DFT results

compound  space group  system  functional  remark  result
Li$_2$BiNbO$_6$  R3  +1.5% uniaxial strain along [0001]  GW (G₀W₀@PBE)  -  calculated smallest direct gap 2.777 eV
HfZrSiGeTe$_8$  -  2D slab, +1% uniaxial strain along a shortest lattice vector  optB88-vdW  -  electron affinity 3.48 eV
Mn$_2$NiO$_3$  P$\bar{3}$m1  -  GGA-PBE  -  net moment 1.59 μB/atom
Ge$_3$Sn$_3$N$_8$  P$\bar{6}$  at 10 GPa  mBJ  -  calculated band gap 1.94 eV
Zr2Nb2MoC5  R-3m  -1.5% biaxial strain in the (11-20) plane  GGA-PBE  -  density of states within about 0.2 eV of the Fermi level 0.328 states/eV per atom; energy relative to the unstrained cell 9.731 meV/atom; mean in-plane stress, positive in tension -8.952 GPa
warwickite Fe$_2$BO$_4$  Pnma  -  PBE+U  -  lattice constant a 9.537 Å; lattice constant b 3.186 Å; lattice constant c 9.457 Å
CaSn  Cmcm  -2% uniaxial strain along [001]  GGA-PBE  doubtful  mean Fermi velocity 3.970 10⁵ m/s
HfSeTe  -  2D slab  LDA  -  calculated band gap 0.19 eV
Sb2Te3  R-3m  -0.5% biaxial strain in the (0001) plane  PET-MAD-S 1.6+D3(BJ) (machine-learned potential)  -  lowest optical phonon at the zone centre (negative if imaginary) 53.12 cm⁻¹
Sn$_2$SSe  Amm2  -0.5% biaxial strain in the (001) plane  rev-vdW-DF2  -  lattice constant a 4.173 Å; lattice constant b 4.165 Å; lattice constant c 11.63 Å; density 5.723 g/cm³; mean distance to the nearest neighbour 2.675 Å; shortest distance from Se to its first shell of neighbours 2.743 Å
BaSr$_2$Ti$_3$O$_9$  P$\bar{3}$m1  +0.5% biaxial strain in the (0001) plane  mBJ  -  calculated band gap 2.72 eV
Mg$_2$SnSiO$_6$  R3  -  rigid-ion Morse (force field)  -  shear modulus (Hill average) 74.32 GPa; Young's modulus (Hill average) 193.6 GPa; elastic constant C11 328.6 GPa; elastic constant C12 140.4 GPa; elastic constant C13 76.71 GPa; elastic constant C33 252.6 GPa